ScRh2Ge (P4/mmm) by r2SCAN -> electrons per atom (filled shells, Sc 3d) 1.8, band centre from the Fermi level (filled shells, Sc 3d) -3.43 eV, electrons per atom (filled shells, Rh 4d) 8.4, band centre from the Fermi level (filled shells, Rh 4d) -3.19 eV, electrons per atom (filled shells, Ge 4s) 1.4, band centre from the Fermi level (filled shells, Ge 4s) -9.77 eV
C₁₁H₁₀N₂O₂S₂ (P1̄, no. 2) by r²SCAN+rVV10 -> elastic constant (C24) 3.9 GPa, elastic constant (C25) 0.1 GPa, elastic constant (C26) 5.8 GPa, elastic constant (C34) -2.6 GPa, elastic constant (C35) -5.3 GPa, elastic constant (C36) 2.7 GPa
Pd₅PbP (P4/mmm, no. 123) by r2SCAN -> reflectance (450 nm) 54 %, reflectance (550 nm) 61 %, reflectance (633 nm) 62 %, reflectance (650 nm) 61 %
La₃Ag₅ (Fdd2, no. 43) by r2SCAN -> states at the Fermi level per eV per atom of its element (La 5d) 1.29, states at the Fermi level per eV per atom of its element (La 4f) 0.12, states at the Fermi level per eV per atom of its element (Ag 4d) 0.048